First-principles data

## BaCrS2 (space group P4/nmm), (100) surface, 9.1 Å film
HISS results
magnetic moment: 1.00 μB per atom

## HfMn₅O₆ (space group P6̄)
DFT-LDA results
remark: not the ground state
magnetic moment: 1.74 μB per atom

## NiGaF₆ (101̄0) (space group R3̄), 7.1 Å film
HSE results
magnetic moment: 0.23 μB per atom

## Cu₄Ni₂SiGeO₁₀ (space group Cm)
GGA-PBEsol results
remark: doubtful: a reported test of magnetic order or of stability may not show what is said of it
magnetic moment: 0.23 μB per atom